Simulation summary

An O atom (bonded to 2 In and 2 Zn; 2.77 Å from the defect) at an O vacancy with one H 2.3 Å away (charge -1; as H on metal; the missing O was bonded to 1 In and 2 Zn; the metals nearest to the vacant site are Zn at 1.5 Å, Zn at 1.6 Å, In at 1.8 Å, In at 3.0 Å and In at 3.7 Å) in a-InZnO (In:Zn = 5:1) was studied in DFT-r2SCAN (remark: such values missed their lab check; a learned potential made the glass; it may ionize in a larger cell; metals trap two of the electrons, and in HSE06 such forms are almost never as stable as charge +1; the sign means little, as η is near 1), where its ¹⁷O quadrupolar coupling constant C_Q equals -2.69 MHz and its asymmetry parameter η of the electric field gradient tensor equals 0.96. Within HSE06 on r2SCAN geometries, an O atom (bonded to 2 In and 2 Ga; 3.38 Å from the defect) at an O vacancy holding one H (charge -1; as H on metal; the missing O was bonded to 4 In; nearest metals In at 2.0 Å, In at 2.2 Å, In at 2.4 Å, In at 2.6 Å and Ga at 3.4 Å) in amorphous In-Ga oxide (In:Ga = 2:1) (remark: such values missed their lab check; a learned potential made the glass; it may ionize in a larger cell; metals trap two of the electrons, and in HSE06 such forms are almost never as stable as charge +1; includes a lasting rearrangement of the glass; the sign means little, as η is near 1) is found to have a ¹⁷O quadrupolar coupling constant C_Q of -3.10 MHz.